With r2SCAN with spin–orbit coupling, we obtain for n-type carriers in SrSnSeS (Pmm2) (remark: The undoped crystal's own electrons and holes change the coefficient by 10 μV/K or more up to 10¹⁸ per cm³ at 600 K and up to 10¹⁹ at 900 K, and the second set's often at heavier doping and lower temperature too. Those values, of which some even have their sign reversed, hang on the gap, and on giving electrons and holes the same relaxation time. r2SCAN usually makes a gap too narrow. HSE06 gives these bands a gap of 0.47 eV) a Seebeck coefficient at 900 K (doping 1e+18 per cm³) of 30 μV/K, a Seebeck coefficient at 900 K (doping 1e+19 per cm³) of -218 μV/K and a Seebeck coefficient at 900 K (doping 1e+20 per cm³) of -142 μV/K.
Calculations on Zn$_2$(SeO$_4$)(TeO$_3$) (P2$_1$) with r²SCAN yield a strongest infrared line of 831 cm-1, a strongest infrared line's intensity of 548 km/mol, a total infrared intensity of 5684 km/mol and a highest polar longitudinal frequency of 890 cm-1.